GeIr6Zn5 (Cmmm), (0 1 0) facet, 6.4 Å thick
functional: HSE06 hybrid DFT
theoretical band gap: 0.00 eV

CrN3Zr2 (Immm), (0 1 0) facet, 9.0 Å thick
functional: DFT-LDA
theoretical band gap: 0.00 eV

InPd8 (I4/mmm), (1 1 0) facet, 11.8 Å thick
functional: HSE06 hybrid DFT
theoretical band gap: 0.00 eV

AuPSr (P2_13), (0 0 1) facet, 9.8 Å thick
functional: r2SCAN+D4
theoretical band gap: 0.30 eV